First-principles data

compound, system, method, remark, result
the gas-phase reaction SiH3(CH2SiMe3) → SiH2 + SiMe4, -, PBE0-D3(BJ), -, magnitude of the transition state's imaginary frequency 1150 cm-1; Si-H distance in the transition state (breaking bond) 1.522 Å; Si-C distance in the transition state (breaking bond) 2.211 Å; C-H distance in the transition state (forming bond) 1.479 Å
clean wurtzite ZnO(10-10), "N atom (in C6H18HfN3; bonded to 2 C and Hf, and to Zn of the surface; one of 2 alike) of the adsorbed product of the step Hf(NMe2)4 → Hf(NMe2)3* + NMe2*, coverage 0.75 per nm²", r²SCAN ΔSCF on r²SCAN+rVV10 geometries, not checked against measurements; the product may have lower forms, core-level N 1s binding-energy shift (relative to N bonded to 2 C and Hf in gaseous Hf(NMe2)4) 0.58 eV; initial-state part of the N 1s shift (relative to N bonded to 2 C and Hf in gaseous Hf(NMe2)4) 1.76 eV; final-state (screening) part of the N 1s shift (relative to N bonded to 2 C and Hf in gaseous Hf(NMe2)4) -1.18 eV
Zn/Ge co-substituted wurtzite AlN with cation-site fractions of 12.5% Zn and 12.5% Ge, "stress-free, one quasi-random Al36Zn6Ge6N48 cell", HSE06, not checked against measurements, lattice constant a 3.127 Å; lattice constant c 5.034 Å
α-cristobalite SiO2(101) surface with 4.9 single silanol groups per nm², "C atom (in C7H11Ru; bonded to H, 2 C and Ru) of the adsorbed product of the step O-H* + Ru(EtCp)(dmpd) → O-Ru(dmpd)* + EtCpH (dmpd = 2,4-dimethylpentadienyl), coverage 0.61 per nm²", r²SCAN+rVV10, the product may have lower forms, bond length C-H 1.09 Å; shortest bond length C-C 1.42 Å; longest bond length C-C 1.44 Å; bond length C-Ru 2.13 Å; height above the adsorbate-free surface's top heavy atom 3.2 Å